{"compound": "titanium niobium boride TiNbB₄", "space_group": "No. 47", "system": "1 + 1 superlattice", "method": "r2SCAN+SOC", "theoretical band gap [eV]": 0.00}
{"compound": "As4SiS8", "space_group": "F-43m", "method": "DD-PBE0", "theoretical band gap [eV]": 1.45}